Computed values

HSE06 gives the (100) surface plane of NbZnGa in P4/nmm, No. 129 (slab thickness = 3.7 Å) (remark: doubtful) an electronic DOS in a window of about ±0.2 eV centered on the Fermi energy of 0.519 states/eV per atom.
PBEsol gives the (11-20) surface plane of PrCd2 in P6/mmm, No. 191 (slab thickness = 10.2 Å) an electronic DOS in a window of about ±0.2 eV centered on the Fermi energy of 2.751 states/eV per atom, a spin polarization ratio near the Fermi energy of 63.83 % and a max. atomic spin moment ms of 2.450 μ_B.
optB88-vdW gives the (101) surface of HfZr2Ga2 in P4/mbm (11.5 Å film) an electronic DOS in a window of about ±0.2 eV centered on the Fermi energy of 1.040 states/eV per atom.
r2SCAN predicts that a (10-10)-oriented film of Ba5Ca (~13 Å thick ({11-20} of the parent hexagonal lattice)) (remark: doubtful: the cells may differ in a second way, such as a distortion that only some of them made, so their differences needn't come from the stated change) has an electronic DOS in a window of about ±0.2 eV centered on the Fermi energy of 1.492 states/eV per atom.
HSE06 gives the (10-10) surface plane of Hf3Zr3GaSb2 in P-62m, No. 189 (slab thickness = 19.5 Å) an electronic DOS in a window of about ±0.2 eV centered on the Fermi energy of 0.538 states/eV per atom.
r2SCAN gives the (100) surface plane of TiPtNiZn in I-4m2, No. 119 (slab thickness = 7.6 Å) an electronic DOS in a window of about ±0.2 eV centered on the Fermi energy of 0.723 states/eV per atom.
PBEsol predicts that the (100) surface of Y4Ru3Ni in I4/mmm (9.5 Å film) has an electronic DOS in a window of about ±0.2 eV centered on the Fermi energy of 0.869 states/eV per atom.
PBEsol predicts that the (11-20) surface plane of ScNbC2 in P6_3/mmc, No. 194 (slab thickness = 8.0 Å) has an electronic DOS in a window of about ±0.2 eV centered on the Fermi energy of 0.546 states/eV per atom.
HSE06 gives the (11-20) surface plane of Sr2PdAl in R3m, No. 160 (slab thickness = 8.7 Å) (remark: doubtful) an electronic DOS in a window of about ±0.2 eV centered on the Fermi energy of 0.813 states/eV per atom.
r²SCAN+SOC gives AuCuIn in I4/mmm, No. 139 an electronic DOS in a window of about ±0.2 eV centered on the Fermi energy of 0.311 states/eV per atom.
r²SCAN+D3(BJ) predicts that the (100) surface of SrZn2AlSi in I4mm (8.5 Å film) has an electronic DOS in a window of about ±0.2 eV centered on the Fermi energy of 0.380 states/eV per atom.
r2SCAN gives the (010) surface of CoNi5 in Cmmm (10.4 Å film) an electronic DOS in a window of about ±0.2 eV centered on the Fermi energy of 1.084 states/eV per atom, a spin polarization ratio near the Fermi energy of -79.18 % and a max. atomic spin moment ms of 2.074 μ_B.
PBEsol gives a (100)-oriented film of YRh2B2C (~8 Å thick, outermost Rh replaced by Pd) (remark: doubtful) an electronic DOS in a window of about ±0.2 eV centered on the Fermi energy of 0.289 states/eV per atom.
WC gives VW2Ge3Si3 in I4mm, No. 107 an electronic DOS in a window of about ±0.2 eV centered on the Fermi energy of 0.301 states/eV per atom.
r2SCAN predicts that the (11-20) surface plane of Mn2Fe5Co in P-6m2, No. 187 (slab thickness = 6.1 Å) has an electronic DOS in a window of about ±0.2 eV centered on the Fermi energy of 0.690 states/eV per atom, a spin polarization ratio near the Fermi energy of -59.40 % and a max. atomic spin moment ms of 4.219 μ_B.
r2SCAN predicts that palladium(II) selenide (PdSe) in R3m, No. 160 has an electronic DOS in a window of about ±0.2 eV centered on the Fermi energy of 0.457 states/eV per atom.
HSE06 predicts that the (100) surface plane of SrAg2GaGe in I4mm, No. 107 (slab thickness = 4.5 Å) has an electronic DOS in a window of about ±0.2 eV centered on the Fermi energy of 0.389 states/eV per atom.
r2SCAN predicts that the (001) surface plane of Ti2Nb3N5 in C2/m, No. 12 (slab thickness = 4.8 Å) has an electronic DOS in a window of about ±0.2 eV centered on the Fermi energy of 0.488 states/eV per atom.
r2SCAN predicts that the (001) surface plane of CaMgIn in Pnma, No. 62 (slab thickness = 8.7 Å) has an electronic DOS in a window of about ±0.2 eV centered on the Fermi energy of 0.845 states/eV per atom.
PBEsol predicts that the (10-10) surface plane of IrAl6Si2 in P-62m, No. 189 (slab thickness = 5.8 Å) has an electronic DOS in a window of about ±0.2 eV centered on the Fermi energy of 0.363 states/eV per atom.
BEEF-vdW predicts that MgMnZn6 in Amm2 has an electronic DOS in a window of about ±0.2 eV centered on the Fermi energy of 0.355 states/eV per atom, a spin polarization ratio near the Fermi energy of -24.48 % and a max. atomic spin moment ms of 2.937 μ_B.
r2SCAN gives a (100)-oriented film of Ti2NbC (around 10 Å in thickness, indices relative to the ordered structure's axes, outermost Ti exchanged for Cr) an electronic DOS in a window of about ±0.2 eV centered on the Fermi energy of 0.572 states/eV per atom, a spin polarization ratio near the Fermi energy of -11.15 % and a max. atomic spin moment ms of 2.591 μ_B.
HSE06 predicts that the (100) surface plane of LaRhNiSnSb in P4/nmm, No. 129 (slab thickness = 8.8 Å) (remark: doubtful) has an electronic DOS in a window of about ±0.2 eV centered on the Fermi energy of 0.325 states/eV per atom.
mBEEF gives the (001) surface plane of Ta2W in I4/mmm, No. 139 (slab thickness = 9.8 Å) an electronic DOS in a window of about ±0.2 eV centered on the Fermi energy of 0.850 states/eV per atom.